Simulation summary

PET-OMAD-S (machine-learned potential) predicts that Zn2Al3GaTe8 in C2 has a Hill-averaged shear modulus G_H of 20.36 GPa, an isotropic Young's modulus in the Voigt–Reuss–Hill (VRH) scheme of 50.54 GPa, a Poisson's ratio (Voigt–Reuss–Hill average) of 0.241, an isotropic aggregate V_P of 3.392 km/s, a transverse acoustic velocity v_T in polycrystalline form of 1.982 km/s and a Debye temperature (elastic) of 211.1 K.
DFT-PBEsol predicts that K₂BaTa₂O₇ in I4/mmm, No. 139 has a bulk elastic modulus of 107 GPa.
DFT-r2SCAN gives MnGa₂Al₆ in P6̄2c, No. 190 a density of states N(E) averaged over approximately E_F ± 0.4 eV of 0.282 states/eV per atom and an energy difference ΔE with respect to the P6̄2m arrangement having 0% dissimilar-atom pairs of 64.95 meV/atom.
DFT-r2SCAN predicts that La₈IrRuZn₆ in Cmmm, No. 65 (P = 2 GPa) has a density of states N(E) averaged over approximately E_F ± 0.4 eV of 0.698 states/eV per atom.
DFT-HSE06 gives bismuth iron oxide in R3c, No. 161 (remark: not the ground state; doubtful) a calculated E_gap of 1.88 eV.
PBEsol+DMFT predicts that NbMoTe₄ in P3̄m1, No. 164 (biaxially strained by -1% in the (0001) plane) has a calculated E_gap of 0.00 eV.
PET-OMat-S (machine-learned potential) gives Ti₂Fe in I4/mmm, No. 139 (biaxially strained by +0.5% in the (110) plane) a cell volume per atom of 14.2 Å3/atom.
HSE12s gives CuSn2 in Fm-3m a Hill-averaged shear modulus G_H of 12.06 GPa, an isotropic Young's modulus in the Voigt–Reuss–Hill (VRH) scheme of 34.08 GPa, a C11 of 101.3 GPa, a C12 of 46.97 GPa, a C44 of 6.51 GPa and a Poisson's ratio (Voigt–Reuss–Hill average) of 0.413.
HSEsol gives BeSiAs2 in Amm2 a cell volume per atom of 18.5 Å3/atom.
DFT-PBEsol predicts that Ba₅Ga₆ in P6̄m2, No. 187 has a cell volume per atom of 29.2 Å3/atom.
DFT (LDA) gives Hf5CrN6 in C2/m (remark: not the ground state) a magnetic moment per atom of 0.21 μB per atom.
rev-vdW-DF2 predicts that AlAsSiS in P3m1, No. 156 (biaxially strained by +1% in the (0001) plane) has a hole effective mass m_h* harmonically averaged over directions of 0.404 m₀, a median photon energy of the optical transitions of 4.412 eV, an E(ε) − E(0) of 1.896 meV/atom and an average in-plane stress (σ_xx + σ_yy)/2 (tensile > 0) of 1.349 GPa.
PET-OMAD-S (machine-learned potential) gives Ti₃Ru₄Ge₄ in Immm, No. 71 a bulk elastic modulus of 184 GPa.
DFT-HSE06 gives KNa₂P in Pmmn, No. 59 a cell volume per atom of 28.0 Å3/atom.
PBEsol+DMFT gives SrRh2S6 in P-31m a largest long-lived d-shell local moment in the paramagnetic state of 0.118 μ_B, a maximum equal-time d-shell moment of 1.228 μ_B and an effective mass enhancement of 1.100.
DFT-r2SCAN gives C7H6N2 in P21 (at 1 GPa) (remark: doubtful) an average electron effective mass of 2.89 m₀.
DFT-PBEsol gives Zn₂AlNS₂ in Cmc2₁, No. 36 an average electron effective mass of 0.21 m₀.
rev-vdW-DF2 gives MgV₂O₂F₈ in C2/m, No. 12 (P = 1 GPa) a cell volume per atom of 13.7 Å3/atom.
DFT-HSE06 gives CsAuSe₂ in P4/mbm, No. 127 (P = 1 GPa) a cell volume per atom of 31.9 Å3/atom.
rVV10 predicts that TiWAl₁₀ in P312, No. 149 (biaxially strained by +1.5% in the (0001) plane) (remark: doubtful) has a highest spin magnetic moment among all atomic sites of 0.000 μ_B.
evGW0@PBEsol predicts that Rb₂AgBr₇ in I4/mmm, No. 139 has a calculated E_gap of 1.89 eV.
AM05 gives YTaGa in P4/nmm, No. 129 a calculated E_gap of 0.00 eV.
r²SCAN+D3(BJ) gives C₇H₁₀O₅ in P2₁, No. 4 (P = 3 GPa) a cell parameter a of 4.879 Å, a lattice parameter b of 7.397 Å, a c-axis lattice parameter of 9.225 Å, a mass per unit volume of 1.742 g/cm3, a mean NN distance of 1.142 Å and a d_min(O–first shell) of 0.990 Å.
DFT-PBEsol gives Sr₂VNbO₆ in C2/m, No. 12 (non-spin-polarized) (remark: doubtful) a relative energy vs. FM start of 23.60 meV per V atom.
DFT-r2SCAN gives CdGaSbS in R3m, No. 160 (biaxially strained by +1.5% in the (112̄0) plane) a cell parameter a of 4.299 Å, a c-axis lattice parameter of 21.07 Å, a mass per unit volume of 5.027 g/cm3, a mean NN distance of 2.491 Å, a d_min(Sb–first shell) of 2.625 Å and a longest Sb bond length in the first coordination shell of 2.818 Å.
HSE06+D3 predicts that C₃₄H₅₄Se₂ in P1̄, No. 2 has a calculated direct gap E_g,dir of 3.470 eV and a hole effective mass m_h* harmonically averaged over directions of 3.137 m₀.
DFT-HSE06 gives Lu₂AuCu in Pmc2₁, No. 26 a density of states N(E) averaged over approximately E_F ± 0.2 eV of 0.573 states/eV per atom.
PET-OMAD-S (machine-learned potential) predicts that BeCdZnSe₃ in Imm2, No. 44 has a cell volume per atom of 22.1 Å3/atom.
GW (G0W0@HSE06) predicts that K₃Mg₂F₇ in I4/mmm, No. 139 has a photon energy at which the absorption coefficient reaches 10 μm⁻¹ of 11.85 eV, a reflectivity at 589 nm of 2.102 %, a RI at 589 nm of 1.339, an optical constant k at λ = 589 nm of 0.000, a RI at 193 nm of 1.370 and an optical constant k at λ = 193 nm of 0.000.
DFT-HSE06 gives Ti₂NbVO₈F₂ in Cm, No. 8 a calculated direct gap E_g,dir of 3.857 eV.
DFT-PBEsol predicts that Li₂MgCl₄ in Cmmm, No. 65 has a lowest q = 0 optical phonon frequency ν_opt (minus sign if imaginary) of 106.3 1/cm.
DFT-PBEsol predicts that SrLaVO4 in Cmcm has a cell volume per atom of 13.1 Å3/atom.